Calculated properties

At the r2SCAN level, a (0 1 0)-oriented NaCa12Sn4SbTe18 surface in Cm, monoclinic shows a surface energy of 0.27 J/m2. At the r2SCAN level, a (10-10)-oriented MnGe surface in P63/mmc, hexagonal shows a surface energy of 1.26 J/m2. According to r²SCAN+U, a (1 1 0)-oriented Li2MnHfO4 surface in P4122, tetragonal has a surface energy of 0.93 J/m2. According to r²SCAN+rVV10, a (0 1 0)-oriented Pt2Cu surface in C2/m, monoclinic has a surface energy of 2.35 J/m2. At the r2SCAN level, a (1 3 0)-oriented La4Pt9Ga24 surface in C2/m, monoclinic shows a surface energy of 1.17 J/m2. According to r2SCAN, a (1 0 0)-oriented SrPbIn2Ge8N14 surface in P-4, tetragonal has a surface energy of 1.26 J/m2. At the r2SCAN level, a (1 1 1)-oriented Rb2KHgInTeS3 surface in P21/c, monoclinic (remark: perhaps lowered by a distortion) shows a surface energy of 0.23 J/m2. According to r2SCAN, a (5 1 1)-oriented Sr3LuScO6 surface in Cmcm, orthorhombic has a surface energy of 1.00 J/m2. According to r²SCAN+rVV10, the (001) surface of LiAlTe2 in P-4m2 (remark: may be polar) has a surface energy of 0.92 J/m2. According to r²SCAN+D4, the (1 0 -1) facet of (H3O)UO2(HSeO3)(SeO4) in P21/c, monoclinic (remark: perhaps lowered by a distortion) has a surface energy of 0.29 J/m2. At the r²SCAN+rVV10 level, a (0001)-oriented Pt8Cu3Ag5 surface in R-3m, rhombohedral shows a surface energy of 1.58 J/m2. According to PBEsol, a (01-13)-oriented BeHfN2 surface in P3m1, trigonal (remark: may be polar) has a surface energy of 1.75 J/m2. At the r²SCAN+U+rVV10 level, a (1 0 0)-oriented CuPd(HCO3)(NO3)3 surface in P21, monoclinic shows a surface energy of 0.16 J/m2. At the r2SCAN level, a (3 1 -1)-oriented Co2SiP surface in C2/m, monoclinic (nonmagnetic calculation) shows a surface energy of 1.69 J/m2. According to r2SCAN, the (01-18) surface of Ti2B2C in R-3m has a surface energy of 3.07 J/m2. At the r²SCAN+rVV10 level, a (3 3 1)-oriented ordered GaSb0.25As0.75 surface in P-43m, cubic shows a surface energy of 0.92 J/m2. At the r²SCAN+rVV10 level, a (1 1 0)-oriented OsInGaAl surface in Pmn21, orthorhombic shows a surface energy of 1.80 J/m2. At the r2SCAN level, a (1 1 2)-oriented Mg2Ta2Mo3N8 surface in Cmcm, orthorhombic (remark: may be polar) shows a surface energy of 2.46 J/m2. At the r2SCAN level, a (3 0 1)-oriented AcGe3 surface in I4/mmm, tetragonal shows a surface energy of 0.76 J/m2. At the r2SCAN level, a (0 1 0)-oriented NaCoTiO4 surface in P-1, triclinic (nonmagnetic calculation) shows a surface energy of 0.61 J/m2. At the r²SCAN+U+rVV10 level, a (0 1 0)-oriented La2Cu3O6 surface in Cmmm, orthorhombic shows a surface energy of 0.61 J/m2. At the r2SCAN level, a (10-11)-oriented Fe3CoSi4 surface in R3, rhombohedral shows a surface energy of 2.13 J/m2. According to r²SCAN+rVV10, a (1 1 0)-oriented K2PdTe2 surface in Immm, orthorhombic has a surface energy of 0.30 J/m2. According to r2SCAN, a (0001)-oriented Y2Th2UO10 surface in R-3m, rhombohedral has a surface energy of 0.88 J/m2.